We ran PBEsol on r2SCAN+rVV10 geometries on a free-standing (111) film of 5 cation layers cut from cubic (fluorite, Fm-3m) CeO2 (with 3 H2O taken up on each face per 51 Å² cell) (remark: not checked against measurements) and found that its energy relative to the bulk cubic (fluorite, Fm-3m) phase and free H2O at 0 K is 58.2 meV per cation.